Simulation summary

Al on Hf's site in a stack of monoclinic HfO₂(010) between TiN(001) electrodes, 8.5 Å from the electrode's outer plane at interface 1, in the monoclinic HfO2, at a site bonded to 7 O, 9.4×10¹³ per cm²
functional: r²SCAN
remark: one site in one model; not checked against measurements
E^f with the electron chemical potential at the electrode Fermi level, referred to elemental fcc Al and hcp Hf: 1.56 eV

Cl at O's lattice site in an m-ZrO₂(010) stack between TiN(001) electrodes, excess O 5.5 nm⁻², 10.4 Å from the electrode's outer plane at interface 1, in the monoclinic ZrO2, at a site bonded to 3 Zr, 9.2×10¹³ per cm²
functional: HSE
remark: one site in one model; not checked against measurements
defect formation energy, E_F set by the metal electrode, μ from the total energies of the Cl₂ and O₂ molecules: 4.45 eV

interstitial N in a stack of amorphous Al₂O₃ sandwiched between Mo(110) electrodes, with an excess of 6.2 O per nm², 1.3 Å from the electrode's outer plane at interface 1, 8.9×10¹³ per cm²
functional: LAK
remark: one site in one model; the defect moves or rebonds away from this site; not checked against measurements
formation energy with the electron reservoir at the electrode Fermi level and N₂ molecules as the atomic reservoir: -2.11 eV

Al on Ta's site in a stack of amorphous HfO2 between TaN(001) electrodes, in the electrode's outer plane at interface 1, at a site bonded to 5 N + 1 O, 8.0×10¹³ per cm²
functional: HSE
remark: one site in one model; a hybrid's energy for a metal is a doubtful reference; not checked against measurements
formation energy at the electrode's Fermi level (against fcc Al and bcc Ta): -0.45 eV

N_O in the Ti₃AlC(001)–m-HfO₂(001)–Ti₃AlC(001) capacitor stack, 4.6 Å from the electrode's outer plane at interface 1, in the monoclinic HfO2, at a site bonded to 3 Hf, 7.5×10¹³ per cm²
functional: r²SCAN
remark: one site in one model; not checked against measurements
defect formation energy, E_F set by the metal electrode, μ from the total energies of the N₂ and O₂ molecules: 2.63 eV

Cl on N's site in a stack of orthorhombic Hf0.5Zr0.5O2 between TiN(111) electrodes with 5.6 more O per nm², 0.9 Å inside the electrode from interface 1, at a site bonded to 6 Ti, 6.3×10¹³ per cm²
functional: LAK
remark: one site in one model; not checked against measurements
defect formation energy, E_F set by the metal electrode, μ from the total energies of the Cl₂ and N₂ molecules: 4.92 eV

interstitial H in a stack of amorphous HfO₂ sandwiched between W(110) electrodes, with an excess of 6.2 O per nm², 7.9 Å from the electrode's outer plane at interface 1, in the amorphous HfO2, 8.8×10¹³ per cm²
functional: r²SCAN
remark: one site in one model; includes a wider rearrangement of the stack; only one void was searched; not checked against measurements
formation energy with the electron reservoir at the electrode Fermi level and H₂ molecules as the atomic reservoir: -0.69 eV